We ran r2SCAN+rVV10 on glassy HfAlZrSiOxNy (Hf:Al:Zr:Si = 51:27:17:5, O:N = 79:21) (remark: a learned potential made the glass) and found that its density (d) is 7.327 g/cm3, its E-modulus is 157 GPa, its average number of nearest neighbors per cation is 5.73, its mean bond distance is 2.056 Å and its per-atom formation energy is -3.10 eV per atom.

We ran r2SCAN with HSE06's shift on glassy Si0.68Mg0.26P0.06O1.77 (remark: a learned potential made the glass) and found that its calculated optical band gap E_g from the Tauc plot is 6.61 eV and its index of refraction (n) for 633 nm light is 1.529.

When glassy Ge0.17Sb0.22Se0.24S0.37 is calculated with r2SCAN with HSE06's shift (remark: a learned potential made the glass; this method failed a lab check: Tauc gap, between like materials), the calculated optical band gap E_g from the Tauc plot is 1.70 eV.

When glassy Si–N–H (40 at.% Si, 55 at.% N and 5 at.% H, density 2.577 g/cm³) is calculated with r2SCAN+rVV10 (remark: a learned potential made the glass), the E-modulus is 208 GPa, the mean coordination number (MCN) is 3.64, the mean bond distance is 1.818 Å, the per-atom formation energy is -0.987 eV per atom and the pressure (−Tr(σ)/3) is -10 GPa.

We ran r2SCAN+rVV10 on glassy Ga0.13In0.09Te0.14Se0.64 (remark: a learned potential made the glass) and found that its density (d) is 4.898 g/cm3, its E-modulus is 22.0 GPa, its mean bond distance is 2.537 Å and its per-atom formation energy is -0.278 eV per atom.

When amorphous Zn35Si33B32 oxide is calculated with r2SCAN (remark: a learned potential made the glass), the static relative permittivity is 6.08.

When amorphous B53C20Si20O7 at 2.613 g/cm³ is calculated with r2SCAN+rVV10 (remark: a learned potential made the glass), the E-modulus is 284 GPa, the mean bond distance is 1.808 Å, the per-atom formation energy is -0.0538 eV per atom and the pressure (−Tr(σ)/3) is -3.1 GPa.

When glassy Ge0.19Se0.49S0.32 is calculated with r2SCAN+rVV10 (remark: a learned potential made the glass), the density (d) is 3.523 g/cm3, the E-modulus is 11.9 GPa, the mean coordination number (MCN) is 2.38, the mean bond distance is 2.296 Å and the per-atom formation energy is -0.0996 eV per atom.

When glassy Ta0.8Nb0.13Ti0.07O2.465 is calculated with r2SCAN with HSE06's shift (remark: a learned potential made the glass), the calculated optical band gap E_g from the Tauc plot is 4.45 eV and the index of refraction (n) for 633 nm light is 2.130.

We ran r2SCAN on glassy Ge0.16Si0.09As0.09Te0.66 (remark: a learned potential made the glass) and found that its static relative permittivity is 21.7.

We ran r2SCAN on glassy SiAlZrOxNy (Si:Al:Zr = 57:35:8, O:N = 45:55) (remark: a learned potential made the glass) and found that its static relative permittivity is 9.41.

When glassy Ta0.54Al0.33Hf0.13O2.105 is calculated with r2SCAN (remark: a learned potential made the glass), the static relative permittivity is 14.8.

We ran r2SCAN+rVV10 on glassy As0.19Se0.81 (remark: a learned potential made the glass) and found that its density (d) is 4.334 g/cm3, its E-modulus is 13.3 GPa, its mean coordination number (MCN) is 2.20, its mean bond distance is 2.393 Å and its per-atom formation energy is 0.0309 eV per atom.

When glassy Ge0.29Sb0.22Se0.49 is calculated with r2SCAN with HSE06's shift (remark: a learned potential made the glass), the index of refraction (n) for 1550 nm light is 3.610.

We ran HSE06 on glassy As0.19Sb0.23Te0.238Se0.342 (remark: a learned potential made the glass) and found that its calculated gap without tail states is 1.60 eV.

We ran r2SCAN+D3 on amorphous As47Ge11.5Se41.5 (remark: a learned potential made the glass) and found that its ΔE_form is -0.0229 eV per atom.

We ran r2SCAN+rVV10 on glassy Al0.57Hf0.15Ti0.15Si0.13O1.715 (remark: a learned potential made the glass) and found that its density (d) is 4.234 g/cm3, its E-modulus is 129 GPa, its average number of nearest neighbors per cation is 4.91, its mean bond distance is 1.872 Å and its per-atom formation energy is -3.26 eV per atom.

When glassy Si0.59Na0.21P0.13Ge0.07O1.75 is calculated with r2SCAN (remark: a learned potential made the glass), the static relative permittivity is 4.84.

When glassy Ga0.28Ge0.31Te0.41 is calculated with r2SCAN with HSE06's shift (remark: a learned potential made the glass), the index of refraction (n) for 1550 nm light is 4.155.

We ran a learned potential on glassy As0.16Se0.84 and found that its mass per unit volume is 4.148 g/cm3, its number of atoms per unit volume is 31.89 atoms/nm³ and its average CN is 2.162.

We ran HSE06 on glassy Si0.58Ta0.28Y0.14O2.07 (remark: a learned potential made the glass) and found that its calculated band gap including tail states is 5.15 eV.

We ran r2SCAN with HSE06's shift on glassy Zr0.7Y0.21Hf0.09O1.895 (remark: a learned potential made the glass) and found that its calculated optical band gap E_g from the Tauc plot is 5.13 eV and its index of refraction (n) for 633 nm light is 2.138.

When glassy SiOxNy (O:N = 90:10) is calculated with a learned potential, the mass per unit volume is 2.323 g/cm3, the number of atoms per unit volume is 69.85 atoms/nm³ and the coordination number averaged over all cations is 3.998.

We ran r2SCAN on glassy Hf0.57Al0.26Zr0.17O1.87 (remark: a learned potential made the glass) and found that its static relative permittivity is 18.5.